First-principles data

interstitial oxygen close to the interface of o-Hf0.5Zr0.5O2(100) with amorphous SiO2, 3.0 Å into the orthorhombic Hf0.5Zr0.5O2 from interface 2, bonded to 1 Hf + 2 Zr at charge +1, bonded to 1 Hf + 2 Zr at charge -2 / r2SCAN (remark: one site in one model; shallow levels aren't counted; includes a wider rearrangement of the stack; the defect moves or rebonds away from this site; its depth differs with its charge) / stable charge state with the Fermi level at the VBM of orthorhombic Hf0.5Zr0.5O2 1 e / most stable charge state for EF at the conduction band minimum of orthorhombic Hf0.5Zr0.5O2 -2 e